Relaxed structures from a DFT study of Al on In's site near the interface of amorphous Al2O3 on amorphous In3GaZn2O8

They can include metastable forms and reference structures, such as a clean host or a free molecule. Learned potentials proposed many of the starting structures, and made any amorphous part.

A periodic cell (Al53Ga10In29O158Zn20), relaxed in r2SCAN:
270
Lattice="11 0 0 0 11 0 0 0 26.1985" pbc="T T T"
O 7.538 9.473 0.248
O 0.34 10.079 0.211
In 8.244 3.517 0.382
In 2.549 3.76 0.629
O 5.549 7.155 0.614
Zn 6.926 0.231 0.826
Zn 3.583 0.354 0.778
O 9.223 5.187 1.007
Ga 5.73 5.266 1.047
O 5.965 3.194 1.146
In 3.477 7.464 1.109
In 9.392 9.119 1.097
O 1.324 7.739 1.169
O 3.851 5.226 1.413
In 0.086 6.04 1.423
Zn 0.042 2.454 1.617
O 9.176 2.255 1.716
O 3.269 9.686 1.741
O 3.282 2.058 1.903
Zn 1.334 9.725 1.966
O 1.032 4.008 2.273
O 5.84 0.124 2.439
O 9.428 7.503 2.428
O 0.856 0.819 2.554
O 8.841 10.539 2.574
Zn 8.451 5.734 2.711
In 5.324 2.135 2.797
O 6.52 5.639 2.757
O 3.943 7.274 3.171
Zn 4.118 5.198 3.418
Ga 10.322 0.127 3.49
Ga 2.326 1.577 3.467
Zn 8.859 2.757 3.536
O 0.554 6.537 3.628
O 0.229 9.467 3.634
In 4.278 9.481 3.576
O 7.154 1.994 3.94
O 9.43 4.531 4.024
Ga 10.172 7.756 4.142
O 4.703 3.539 4.201
O 6.147 8.943 4.213
In 7.259 10.725 4.161
O 3.534 0.402 4.261
In 0.639 4.46 4.325
Zn 2.301 7.146 4.277
O 10.031 1.521 4.604
In 6.407 6.905 4.572
O 2.654 5.318 4.827
O 1.762 2.608 4.886
O 8.522 7.159 5.04
O 2.933 8.735 5.212
Zn 1.167 9.514 5.379
In 6.309 2.905 5.636
O 8.804 10.189 5.612
O 6.834 5.021 5.694
O 10.822 8.14 5.916
O 6.316 0.533 5.97
Zn 4.285 0.566 6.03
In 8.945 5.021 6.076
In 3.139 3.941 6.214
O 0.097 4.879 6.314
O 5.184 6.977 6.299
In 9.165 1.083 6.48
Zn 1.191 1.621 6.531
O 4.505 2.426 6.628
O 8.132 2.986 6.758
In 8.838 8.44 6.886
O 1.212 10.685 6.864
Zn 0.366 6.606 7.071
In 3.868 8.264 7.119
Zn 5.867 5.511 7.346
O 10.631 1.979 7.543
O 4.287 10.314 7.543
O 2.116 2.89 7.733
O 9.349 6.462 7.673
O 1.778 7.799 7.864
In 6.424 10.8 7.975
O 4.168 4.784 8.099
O 7.171 8.801 8.111
Ga 0.925 9.513 8.22
O 8.348 0.586 8.373
In 3.985 2.62 8.732
O 10.17 9.204 8.796
O 5.933 1.753 8.895
In 7.761 2.798 8.874
O 6.825 4.849 8.944
In 0.386 3.051 9.115
Zn 8.625 5.63 9.271
O 4.341 8.123 9.289
O 9.437 3.87 9.705
In 3.892 10.184 9.707
Zn 2.253 7.526 9.803
O 3.215 1.099 9.946
O 1.797 9.68 9.859
In 9.311 0.084 10.127
In 4.848 5.238 10.095
In 6.535 8.3 10.081
O 5.949 10.353 10.179
Ga 10.144 8.075 10.335
O 10.859 1.378 10.403
O 1.862 3.791 10.368
O 8.484 7.249 10.417
O 0.499 6.907 10.581
Zn 1.505 0.47 10.729
O 4.632 3.273 10.732
Zn 5.956 1.456 10.904
O 7.959 1.634 10.87
O 3.181 6.353 11.03
O 5.992 6.551 11.216
O 9.913 9.544 11.513
Ga 3.018 2.856 11.62
In 9.252 2.905 11.843
In 1.398 5.333 11.82
Zn 7.878 6.363 12.108
O 2.11 1.403 12.312
In 4.358 7.606 12.269
O 10.893 3.91 12.404
O 6.101 8.761 12.546
O 3.363 9.541 12.488
O 8.008 4.532 12.578
O 5.219 1.302 12.691
O 2.877 4.176 12.884
Zn 5.148 10.423 13.012
O 10.037 1.38 13.32
Ga 9.952 9.003 13.288
O 8.655 7.654 13.415
Ga 0.865 1.46 13.613
O 0.732 8.443 13.754
Al 2.222 9.479 13.823
O 0.751 5.732 13.903
O 3.609 7.01 14.037
Al 10.956 4.206 14.124
Zn 3.992 5.014 14.122
Ga 5.81 2.182 14.165
O 5.685 4.029 14.204
Al 7.551 4.239 14.259
O 7.651 2.433 14.432
In 7.048 8.508 14.48
O 1.422 10.918 14.498
O 6.254 10.417 14.678
O 0.924 2.886 14.766
O 9.449 9.952 14.798
Al 0.74 7.082 14.936
O 9.444 4.47 15.016
In 9.116 1.113 15.201
O 7.309 5.717 15.35
O 2.922 9.197 15.47
O 10.185 7.258 15.815
Al 3.649 7.51 15.833
O 5.22 1.601 15.879
O 5.613 7.657 15.913
Al 8.988 5.938 15.958
O 4.076 5.694 16.104
O 1.914 6.781 16.171
Al 1.835 10.464 16.238
Al 6.108 0.088 16.269
Al 9.735 8.963 16.27
O 2.946 3.462 16.404
Al 5.805 5.816 16.413
Al 1.238 2.627 16.527
O 8.053 8.5 16.569
O 10.382 2.029 16.706
Al 2.403 5.129 16.731
O 7.795 0.404 16.759
O 2.026 1.083 16.85
Al 4.523 2.874 16.945
O 0.284 9.681 16.897
O 0.6 4.296 17.075
O 5.784 4.129 17.228
Al 9.802 3.563 17.41
Al 6.532 8.286 17.445
O 5.454 9.851 17.361
O 8.891 5.14 17.538
O 8.071 2.855 17.85
O 3.818 7.751 17.84
O 6.627 6.415 17.957
Al 7.285 4.411 18.128
O 2.592 10.199 18.117
Al 7.919 1.197 18.333
O 4.214 1.98 18.424
Al 4.094 9.38 18.364
O 2.511 5.296 18.485
Al 0.813 9.597 18.636
Al 2.535 1.104 18.673
O 1.424 2.55 18.785
Al 2.693 6.957 18.948
Al 1.07 4.36 19.083
O 6.474 0.588 19.17
O 10.199 3.481 19.216
O 1.308 7.993 19.158
O 6.805 8.569 19.214
O 10.133 9.085 19.257
O 9.332 0.852 19.352
O 0.811 0.182 19.527
Al 10.886 1.828 19.516
O 0.008 5.752 19.466
Al 7.191 6.836 19.671
Al 5.062 1.537 19.946
O 7.489 4.734 19.877
Al 10.643 7.438 19.915
Al 9.41 5.042 19.976
O 8.894 6.82 20.047
O 4.514 9.359 20.144
Al 6.369 9.999 20.289
Al 9.457 10.333 20.263
O 3.339 0.856 20.37
O 3.408 6.794 20.552
O 5.882 2.841 20.95
O 1.807 4.303 20.9
O 5.912 6.406 20.851
O 7.955 10.213 21.082
O 0.431 1.882 21.258
Al 6.11 4.65 21.301
Al 4.804 7.769 21.307
Al 0.946 0.174 21.437
O 5.546 0.37 21.387
Al 3.778 10.483 21.486
Al 2.913 5.494 21.628
O 0.131 7.433 21.629
O 2.067 9.816 21.551
O 9.796 4.647 21.662
O 10.405 10.39 21.726
O 6.15 8.79 21.968
Al 1.345 3.084 22.084
O 4.338 4.58 22.193
Al 6.462 1.692 22.285
Al 1.68 8.149 22.398
Al 0.092 5.756 22.541
O 3.605 8.274 22.593
O 8.133 2.256 22.676
Al 7.537 9.566 22.668
O 7.153 4.84 22.82
O 1.873 6.299 22.804
O 2.745 2.399 22.988
Al 8.761 4.022 22.951
O 0.623 4.035 23.331
O 3.956 10.91 23.301
O 0.985 0.406 23.435
Al 10.443 10.005 23.432
Al 4.113 3.402 23.502
O 8.964 8.902 23.482
O 7.011 0.074 23.587
O 5.558 2.385 23.681
O 9.866 5.906 23.831
Al 2.619 0.854 23.878
O 0.722 8.797 23.87
O 4.98 6.426 24.073
Al 6.529 5.753 24.229
Al 4.111 7.89 24.22
Al 8.469 1.44 24.254
Al 9.234 7.386 24.44
Al 5.381 10.79 24.361
O 9.801 0.315 24.571
O 9.293 3.36 24.584
O 7.529 7.109 24.838
O 5.354 9.085 24.819
Al 0.017 3.885 24.954
O 3.979 3.394 25.285
Al 0.495 0.624 25.369
O 2.787 8.04 25.356
O 2.316 0.645 25.56
Al 5.651 2.582 25.592
O 6.566 4.598 25.57
Al 0.991 8.413 25.637
O 7.424 1.774 25.661
O 5.152 0.759 25.833
O 10.231 7.785 25.834
Al 6.523 8.203 25.827
O 0.409 2.354 25.854
O 0.99 4.968 25.966

A periodic cell (Al53Ga10In29O158Zn20), relaxed in r2SCAN:
270
Lattice="11 0 0 0 11 0 0 0 26.1985" pbc="T T T"
O 0.34 10.066 0.218
In 8.297 3.514 0.349
O 7.545 9.473 0.268
In 2.563 3.739 0.657
O 5.576 7.141 0.72
Zn 6.923 0.233 0.823
Zn 3.611 0.318 0.76
Ga 5.744 5.241 1.073
O 9.223 5.184 1.059
In 3.477 7.435 1.123
In 9.399 9.109 1.102
O 5.971 3.179 1.165
O 1.309 7.729 1.204
O 3.858 5.202 1.443
In 0.085 6.024 1.428
Zn 0.055 2.417 1.613
O 9.188 2.243 1.712
O 3.271 9.668 1.751
O 3.288 2.018 1.917
Zn 1.335 9.711 1.968
O 1.036 3.973 2.288
O 5.839 0.105 2.446
O 9.406 7.504 2.445
O 0.854 0.79 2.571
O 8.84 10.527 2.59
Zn 8.436 5.726 2.738
In 5.326 2.118 2.802
O 6.506 5.588 2.815
O 3.928 7.251 3.194
Zn 4.118 5.174 3.434
Ga 10.318 0.108 3.509
Ga 2.332 1.537 3.473
Zn 8.854 2.731 3.525
O 0.538 6.506 3.647
O 0.223 9.444 3.641
In 4.271 9.45 3.582
O 7.153 1.967 3.957
O 9.418 4.5 4.044
Ga 10.165 7.739 4.142
O 4.681 3.502 4.232
O 6.135 8.92 4.24
In 7.25 10.695 4.157
O 3.521 0.358 4.292
In 0.621 4.427 4.332
Zn 2.289 7.114 4.288
O 10.026 1.504 4.624
In 6.385 6.879 4.592
O 2.636 5.286 4.838
O 1.754 2.569 4.891
O 8.511 7.121 5.05
O 2.931 8.699 5.234
Zn 1.17 9.485 5.362
In 6.304 2.865 5.647
O 8.806 10.157 5.603
O 6.816 4.983 5.721
O 10.82 8.108 5.923
O 6.314 0.494 5.994
Zn 4.277 0.497 6.059
In 8.929 5 6.078
In 3.138 3.871 6.177
O 0.079 4.823 6.339
O 5.162 6.945 6.322
In 9.129 1.047 6.481
Zn 1.162 1.577 6.517
O 4.503 2.37 6.642
O 8.125 2.956 6.783
In 8.834 8.411 6.867
O 1.223 10.645 6.851
Zn 0.36 6.562 7.062
In 3.853 8.251 7.139
Zn 5.839 5.471 7.354
O 10.619 1.866 7.582
O 4.268 10.287 7.621
O 2.097 2.855 7.723
O 9.34 6.437 7.681
O 1.757 7.751 7.88
O 7.135 8.757 8.049
In 6.382 10.763 8.009
O 4.153 4.73 8.118
Ga 0.903 9.47 8.192
O 8.31 0.549 8.383
In 3.975 2.569 8.713
O 10.142 9.171 8.778
O 5.925 1.71 8.931
In 7.754 2.772 8.885
O 6.809 4.827 8.967
In 0.369 3.044 9.072
Zn 8.621 5.597 9.269
O 4.308 8.043 9.297
O 9.439 3.851 9.711
Zn 2.226 7.49 9.815
O 1.74 9.666 9.836
In 3.862 10.113 9.873
O 3.208 1.078 9.952
In 6.499 8.19 9.959
In 9.296 0.069 10.116
In 4.824 5.207 10.094
O 5.958 10.232 10.243
Ga 10.116 8.052 10.318
O 10.814 1.403 10.432
O 1.824 3.773 10.37
O 8.455 7.217 10.414
O 0.474 6.888 10.613
Zn 1.459 0.471 10.659
O 4.626 3.245 10.728
Zn 5.948 1.514 10.918
O 7.953 1.63 10.893
O 3.147 6.316 11.089
O 5.962 6.532 11.23
O 9.872 9.529 11.488
Ga 2.998 2.802 11.561
In 9.291 2.867 11.847
In 1.367 5.288 11.832
Zn 7.863 6.352 12.127
O 3.392 9.558 12.134
O 2.119 1.351 12.27
In 4.341 7.524 12.306
O 10.885 3.901 12.476
O 8.018 4.514 12.584
O 5.236 1.249 12.692
O 6.019 8.639 12.746
O 2.892 4.117 12.851
Zn 5.262 10.379 12.899
O 10.119 1.282 13.329
Ga 9.928 9.003 13.264
O 8.647 7.653 13.414
Al 2.285 9.281 13.519
Ga 0.937 1.357 13.606
O 0.685 8.403 13.645
O 0.884 5.646 13.987
O 3.211 7.799 14.039
Ga 5.944 2.006 14.186
O 5.721 3.855 14.227
Al 0.017 4.145 14.2
Al 7.558 4.187 14.253
O 7.762 2.382 14.398
Zn 3.867 4.351 14.381
O 1.625 10.736 14.37
In 7.106 8.562 14.54
O 6.415 10.551 14.643
O 0.981 2.774 14.783
O 9.504 9.934 14.814
Al 0.771 7.088 14.887
O 9.485 4.442 15.058
In 9.206 1.091 15.218
O 7.31 5.689 15.31
O 4.061 5.765 15.792
O 10.216 7.263 15.771
Al 3.62 7.574 15.809
O 5.312 1.597 15.945
Al 8.995 5.959 15.92
O 5.614 7.687 15.877
O 3.182 9.393 16.01
Al 1.798 10.504 16.134
O 1.919 6.878 16.18
Al 6.252 0.117 16.285
O 3.04 3.522 16.298
Al 5.785 5.86 16.34
Al 9.781 8.953 16.293
Al 1.266 2.612 16.584
O 8.081 8.478 16.562
O 10.417 2.052 16.742
Al 2.361 5.191 16.691
O 7.923 0.413 16.797
O 2.078 1.061 16.833
O 0.336 9.714 16.895
Al 4.577 2.879 16.97
O 0.664 4.335 16.972
O 5.747 4.214 17.206
O 5.578 9.879 17.329
Al 9.813 3.622 17.366
O 8.923 5.205 17.514
Al 6.545 8.279 17.463
Al 3.927 9.44 17.649
O 8.061 2.931 17.791
O 3.923 7.709 17.82
O 6.643 6.435 17.916
Al 7.287 4.51 18.096
Al 7.96 1.285 18.337
O 2.559 5.349 18.437
O 2.653 10.277 18.406
O 4.2 2.047 18.453
O 1.447 2.59 18.707
Al 0.883 9.655 18.683
Al 2.56 1.109 18.753
Al 2.78 7.016 18.973
O 6.472 0.684 19.098
Al 1.147 4.4 19.118
O 1.34 8.003 19.103
O 10.221 3.518 19.166
O 6.867 8.602 19.189
O 10.182 9.14 19.26
O 9.304 0.9 19.419
O 0.797 0.26 19.542
Al 10.883 1.87 19.52
O 0.06 5.765 19.473
Al 7.226 6.877 19.667
O 7.519 4.8 19.846
Al 10.692 7.469 19.89
Al 5.072 1.621 19.976
Al 9.437 5.073 19.96
O 8.944 6.856 20
Al 6.35 10.111 20.126
Al 9.417 10.334 20.284
O 3.373 0.958 20.449
O 4.686 9.373 20.383
O 3.435 6.832 20.583
O 5.934 6.464 20.826
O 5.901 2.955 20.927
O 1.88 4.305 20.881
O 7.886 10.085 21.06
O 0.456 1.942 21.248
Al 6.129 4.74 21.317
O 5.66 0.487 21.378
Al 4.853 7.839 21.402
Al 0.931 0.217 21.474
O 2.067 9.852 21.541
Al 3.793 10.511 21.465
O 9.807 4.657 21.64
Al 2.932 5.539 21.649
O 0.147 7.485 21.611
O 10.368 10.447 21.742
Al 1.383 3.116 22.095
O 4.36 4.646 22.23
Al 6.472 1.835 22.265
Al 1.698 8.172 22.409
O 6.154 8.547 22.422
Al 0.074 5.795 22.523
O 8.146 2.282 22.737
O 3.557 8.233 22.666
Al 7.522 9.498 22.691
O 7.165 4.89 22.839
O 1.836 6.297 22.797
O 2.773 2.448 23.022
Al 8.806 4.111 23.015
O 0.623 4.06 23.324
O 4.007 10.926 23.272
O 1.019 0.453 23.412
Al 10.43 9.977 23.429
Al 4.13 3.467 23.543
O 8.985 8.885 23.489
O 7.059 0.011 23.656
O 5.581 2.452 23.687
O 9.796 5.937 23.757
Al 2.666 0.87 23.866
O 0.739 8.824 23.881
Al 8.388 1.289 24.231
O 4.931 6.368 24.243
Al 6.52 5.77 24.27
Al 4.108 7.87 24.272
Al 5.398 10.735 24.369
Al 9.203 7.386 24.459
O 9.822 0.296 24.563
O 9.344 3.464 24.636
O 7.517 7.11 24.912
Al 0.074 3.847 24.961
O 5.262 9.088 24.987
Al 0.524 0.598 25.344
O 3.991 3.39 25.322
O 2.758 7.987 25.39
O 2.346 0.586 25.538
Al 5.675 2.589 25.601
O 6.589 4.583 25.595
Al 0.988 8.399 25.65
O 7.447 1.766 25.666
O 5.171 0.766 25.816
O 10.237 7.758 25.835
O 0.462 2.321 25.857
Al 6.5 8.198 25.895
O 1.007 4.948 25.983

A periodic cell (Al53Ga10In29O158Zn20, charge -1, net moment 1 μB), relaxed in r2SCAN:
270
Lattice="11 0 0 0 11 0 0 0 26.1985" pbc="T T T"
O 7.548 9.486 0.222
O 0.34 10.071 0.189
In 8.224 3.537 0.409
In 2.561 3.753 0.642
O 5.535 7.173 0.597
Zn 3.602 0.346 0.771
Zn 6.961 0.251 0.817
O 9.221 5.202 1
Ga 5.729 5.286 1.041
O 5.975 3.195 1.131
In 3.459 7.468 1.103
O 1.303 7.733 1.143
In 9.394 9.103 1.085
O 3.853 5.23 1.406
In 0.096 6.018 1.435
Zn 0.044 2.43 1.626
O 9.173 2.257 1.71
O 3.266 9.678 1.731
O 3.281 2.043 1.9
Zn 1.329 9.719 1.962
O 1.029 3.999 2.261
O 5.851 0.13 2.408
O 9.44 7.498 2.419
O 0.855 0.801 2.555
O 8.847 10.531 2.559
O 6.522 5.642 2.742
Zn 8.455 5.737 2.722
In 5.334 2.131 2.789
O 3.914 7.267 3.164
Zn 4.127 5.198 3.423
Ga 10.318 0.101 3.508
Ga 2.333 1.552 3.475
Zn 8.862 2.735 3.545
O 0.558 6.519 3.625
O 0.237 9.448 3.637
In 4.26 9.454 3.588
O 7.156 1.974 3.949
O 9.431 4.515 4.02
Ga 10.18 7.742 4.142
O 4.713 3.531 4.188
O 6.148 8.923 4.177
In 7.249 10.708 4.157
O 3.537 0.377 4.271
In 0.64 4.44 4.328
Zn 2.299 7.128 4.314
O 10.034 1.506 4.611
In 6.41 6.893 4.591
O 2.654 5.294 4.824
O 1.761 2.589 4.889
O 8.531 7.138 5.033
O 2.938 8.718 5.242
Zn 1.17 9.498 5.393
In 6.298 2.886 5.641
O 8.814 10.167 5.594
O 6.83 5.006 5.699
O 10.832 8.114 5.92
O 6.308 0.493 5.984
Zn 4.278 0.518 6.058
In 8.944 5 6.08
In 3.126 3.932 6.235
O 0.099 4.857 6.319
O 5.178 6.973 6.317
In 9.149 1.057 6.486
Zn 1.181 1.601 6.535
O 4.491 2.397 6.618
O 8.122 2.966 6.766
In 8.843 8.424 6.888
O 1.193 10.666 6.88
Zn 0.366 6.583 7.088
In 3.868 8.261 7.169
Zn 5.864 5.502 7.355
O 10.618 1.962 7.545
O 4.27 10.308 7.62
O 9.348 6.441 7.68
O 2.108 2.866 7.751
O 1.769 7.771 7.903
In 6.404 10.768 8.008
O 4.166 4.748 8.103
O 7.162 8.77 8.104
Ga 0.92 9.489 8.239
O 8.336 0.565 8.388
In 3.994 2.568 8.718
O 10.159 9.174 8.815
O 5.937 1.721 8.915
In 7.765 2.781 8.884
O 6.818 4.835 8.959
In 0.373 3.042 9.109
Zn 8.621 5.615 9.278
O 4.341 8.083 9.334
O 9.435 3.862 9.735
Zn 2.234 7.506 9.848
O 1.773 9.663 9.883
In 3.88 10.142 9.863
O 3.197 1.09 9.969
In 4.832 5.218 10.098
In 6.522 8.236 10.06
In 9.285 0.06 10.152
O 5.963 10.3 10.245
O 10.822 1.387 10.433
O 1.806 3.794 10.405
Ga 10.131 8.056 10.361
O 8.474 7.213 10.45
Zn 1.465 0.448 10.733
O 4.624 3.249 10.723
O 0.491 6.899 10.66
Zn 5.962 1.461 10.916
O 7.959 1.639 10.901
O 3.166 6.32 11.074
O 5.981 6.503 11.266
O 9.911 9.522 11.544
Ga 2.995 2.819 11.565
In 9.296 2.884 11.855
In 1.385 5.32 11.881
Zn 7.878 6.335 12.153
O 2.103 1.391 12.297
In 4.357 7.524 12.331
O 3.416 9.56 12.369
O 10.837 3.99 12.505
O 5.252 1.25 12.702
O 8.032 4.508 12.672
O 6.095 8.665 12.664
O 2.903 4.142 12.855
Zn 5.182 10.367 12.968
O 10.083 1.349 13.347
Ga 10.007 8.961 13.307
O 8.701 7.608 13.461
Ga 0.916 1.346 13.636
O 0.736 8.396 13.797
Al 2.405 9.247 13.855
O 3.236 7.515 14.039
O 0.896 5.623 14.087
Ga 5.904 2.002 14.206
Al 10.995 4.149 14.233
O 5.679 3.859 14.274
Al 7.49 4.163 14.298
Zn 3.848 4.448 14.379
O 1.506 10.796 14.442
O 7.715 2.378 14.477
In 7.13 8.562 14.502
O 6.328 10.488 14.68
O 0.974 2.794 14.782
O 9.446 9.913 14.815
Al 0.797 7.066 14.984
In 9.182 1.065 15.227
O 9.538 4.384 15.257
O 7.325 5.643 15.373
O 3.053 9.323 15.619
O 4.059 5.751 15.891
O 10.224 7.24 15.852
Al 3.641 7.596 15.85
O 5.632 7.663 15.883
O 5.271 1.568 15.952
Al 8.991 5.96 16
Al 1.86 10.495 16.196
Al 6.165 0.066 16.312
O 3.033 3.509 16.295
O 1.929 6.87 16.292
Al 9.774 8.945 16.294
Al 5.783 5.841 16.37
Al 1.265 2.613 16.554
O 8.084 8.45 16.582
O 10.426 2.019 16.747
Al 2.39 5.169 16.698
O 7.857 0.374 16.792
O 2.1 1.096 16.831
O 0.316 9.713 16.887
Al 4.56 2.863 16.96
O 0.679 4.321 17.018
O 5.737 4.184 17.23
Al 9.794 3.619 17.272
Al 6.543 8.267 17.447
O 5.495 9.829 17.371
O 8.903 5.205 17.609
O 8.053 2.9 17.767
O 3.876 7.739 17.847
O 6.613 6.422 17.94
Al 7.27 4.457 18.108
O 2.618 10.232 18.181
Al 7.929 1.251 18.322
Al 4.108 9.385 18.349
O 4.208 2.024 18.449
O 2.568 5.287 18.453
Al 0.848 9.628 18.626
Al 2.554 1.105 18.683
O 1.451 2.572 18.719
Al 2.7 6.961 18.919
Al 1.094 4.378 19.05
O 6.473 0.629 19.137
O 10.224 3.516 19.12
O 1.328 8.016 19.138
O 6.819 8.569 19.212
O 10.15 9.119 19.229
O 9.327 0.903 19.351
O 0.05 5.785 19.42
O 0.807 0.224 19.497
Al 10.887 1.866 19.453
Al 7.199 6.838 19.668
O 7.48 4.757 19.857
Al 9.431 5.062 19.878
Al 10.656 7.464 19.88
Al 5.072 1.566 19.96
O 8.914 6.837 20
O 4.526 9.377 20.13
Al 9.466 10.368 20.236
Al 6.373 10.016 20.266
O 3.333 0.894 20.389
O 3.408 6.81 20.532
O 5.913 6.42 20.843
O 1.815 4.319 20.872
O 5.903 2.855 20.956
O 7.961 10.233 21.05
O 0.44 1.922 21.206
Al 6.122 4.663 21.297
Al 4.807 7.786 21.292
Al 0.953 0.213 21.413
O 5.556 0.387 21.359
O 2.064 9.837 21.515
Al 3.78 10.501 21.47
O 9.816 4.665 21.579
Al 2.916 5.511 21.61
O 0.126 7.465 21.597
O 10.411 10.425 21.7
O 6.154 8.806 21.95
Al 1.338 3.111 22.064
O 4.338 4.596 22.177
Al 6.496 1.695 22.301
Al 1.677 8.175 22.37
Al 0.074 5.781 22.483
O 3.6 8.292 22.575
Al 7.531 9.603 22.643
O 8.156 2.314 22.675
O 7.159 4.879 22.809
O 1.853 6.314 22.771
Al 8.806 4.136 22.946
O 2.735 2.439 22.985
O 0.59 4.055 23.308
O 3.959 10.935 23.275
O 0.998 0.439 23.395
Al 10.438 10.031 23.404
O 6.984 0.101 23.538
Al 4.118 3.425 23.495
O 8.959 8.931 23.45
O 5.562 2.411 23.669
O 9.768 5.912 23.72
O 0.721 8.825 23.841
Al 2.626 0.881 23.86
O 4.963 6.437 24.051
Al 6.515 5.774 24.219
Al 4.101 7.906 24.207
Al 8.554 1.565 24.259
Al 5.382 10.806 24.341
Al 9.206 7.404 24.396
O 9.819 0.349 24.544
O 9.317 3.383 24.585
O 7.509 7.137 24.816
O 5.341 9.102 24.804
Al 0.051 3.85 24.955
O 3.98 3.401 25.278
O 2.773 8.039 25.335
Al 0.513 0.61 25.36
O 2.331 0.626 25.537
O 7.443 1.798 25.636
Al 5.658 2.589 25.577
O 6.563 4.623 25.561
Al 0.978 8.412 25.613
O 5.161 0.774 25.813
O 10.221 7.782 25.777
Al 6.511 8.227 25.819
O 0.425 2.332 25.851
O 0.996 4.957 25.951
